Computed values

Q: What does mBEEF give for Sn-site Lu in atokite (SnPd3) (Lu doping level: 12.5%)?
A: The calculated gap between the highest occupied and lowest unoccupied levels is 0.000 eV.

Task: estimate the HSE06 hybrid DFT result for Hg-site Cd in copper mercury fluoride CuHgF5 (P-1) (1 of 4 replaced).
Answer: calculated gap between the highest occupied and lowest unoccupied levels 2.142 eV, total spin moment ms of the cell 0.000 μ_B and largest local magnetic moment (spin contribution) 1.208 μ_B

Q: What does BEEF-vdW give for Se-site Pb (site 1 of 2) in epsilon-indium(II) selenide (Pb doping level: 25%)?
A: The calculated gap between the highest occupied and lowest unoccupied levels is 0.000 eV.

Q: What does HSE06 hybrid DFT give for a neutral K vacancy (site 1 of 2) in potassium tantalum niobium oxide K2TaNbO6 (Cm) (periodic cell with 30 atoms)?
A: The calculated gap between the highest occupied and lowest unoccupied levels is 0.000 eV and the largest local magnetic moment (spin contribution) is 0.084 μ_B.

Task: estimate the WC result for a neutral I vacancy (2-fold site) in Zr6CI12 (R-3) (periodic cell with 38 atoms).
Answer: calculated gap between the highest occupied and lowest unoccupied levels 0.281 eV

Task: estimate the rev-vdW-DF2 result for Se-site Sb (site 5 of 5) in Ga8Te3Se5 (P3m1) (Sb doping level: 20%).
Answer: calculated gap between the highest occupied and lowest unoccupied levels 0.000 eV

Task: estimate the DD-RSH-CAM result for Se-site P (next to 3 Cd and 1 Zn) in Zn5Cd3S5Se3 (Pm) (1 of 6 replaced).
Answer: calculated gap between the highest occupied and lowest unoccupied levels 0.000 eV

Q: What does LDA+SOC give for YCu4In (F-43m)?
A: The calculated gap between the highest occupied and lowest unoccupied levels is 0.000 eV.

Task: estimate the HSE06 hybrid DFT result for Se-site P (site 4 of 4) in SnSb4Se7 (P-3m1) (1 of 28 replaced).
Answer: calculated gap between the highest occupied and lowest unoccupied levels 0.000 eV

Task: estimate the HSE06 hybrid DFT result for a neutral O vacancy (6-fold site) in Ba2CuWO6 (I4/mmm) (30-atom cell).
Answer: calculated gap between the highest occupied and lowest unoccupied levels 0.000 eV, total spin moment ms of the cell 1 μ_B and largest local magnetic moment (spin contribution) 0.379 μ_B

Task: estimate the GFN1-xTB (tight binding) result for Pt-site Y in tetragonal platinous sulfide (1 of 16 replaced) (remark: doubtful: it relaxed to a cell whose proportions differ from the given one's by over 8%).
Answer: calculated gap between the highest occupied and lowest unoccupied levels 0.000 eV

Task: estimate the HSE06 hybrid DFT result for the zinc manganese tin oxide ZnMn2SnO6 (R3).
Answer: calculated gap between the highest occupied and lowest unoccupied levels 1.131 eV and largest local magnetic moment (spin contribution) 4.447 μ_B